First-principles data

We ran HSE06 on a (100) slab of Rh₂InP in Pmmn (d_slab = 5.3 Å) (remark: doubtful: it includes the strain energy of another functional's geometry) and found that its surface energy is 1.46 J/m2.
We ran LDA on a (001) slab of IrPt₈ in I4/mmm (d_slab = 5.8 Å) and found that its work function is 5.85 eV.
When WRu₂Si in P4/mmm is calculated with PBEsol, the volume is 13.3 Å³/atom.
We ran vdW-DF-cx on I substituting for Se (site 1 of 3) in ZrSn4S7Se3 in P3m1 (1 in 9) (remark: doubtful: it includes the strain energy of another functional's geometry) and found that its substitution energy is 0.01 eV.
We ran HSE06 on a (110) thin film of Ti₃Co₂Cu (about 8 Å thick, with ruthenium in place of the outermost cobalt) and found that its calculated band gap is 0.00 eV.
When ScCuSnS3 in P21/m is calculated with r²SCAN, the lattice constant a is 3.849 Å, the lattice constant b is 9.764 Å and the lattice constant c is 6.661 Å.
We ran rVV10 on a 2D form of Sb₂SSeI₂ in Pm (1-layer slab) and found that its hole mass (harmonic mean over directions) is 0.839 m_e.
We ran PET-MAD-S 1.6 (machine-learned potential) on Pb₅CdS₆ in P-3m1 and found that its bulk modulus is 59 GPa.